{"formula": "gas-phase dissociative ionization e⁻ + Hf(OEt) → Hf + OEt⁺ (rearranged) + 2 e⁻", "xc": "PBE0-D3(BJ)//ωB97X-D3(BJ)", "remark": "not checked against measurements; an atom's spin-orbit lowering may be too small", "thermochemical threshold at 0 K [eV]": 11.47}
{"formula": "non-crystalline HfO₂ with 6.7 surface OH groups per square nanometer", "case": "reaction [C4H4N]* + HfCp(NMe2)3 → NMe2* + [C4H4N]Hf(C5H5)(NMe2)2 (HfCp(NMe2)3 = (cyclopentadienyl)tris(dimethylamido)hafnium) at a full inhibitor layer of pyrrole (bound by pyrrole + OH* → C4H4N* + H2O; 3.3 per nm²), 1.19 nm² supercell, gas pressure 10 Pa", "xc": "transition-state theory on HSE06-D3(BJ)//r²SCAN+rVV10", "remark": "not checked against measurements; one patch of a glass that a learned potential made; with estimated vibrations", "Arrhenius desorption energy E_des of the gaseous product, T = 250 °C [eV]": 1.16, "lg(k_des/s⁻¹) for gaseous product desorption, T = 250 °C": 10.0}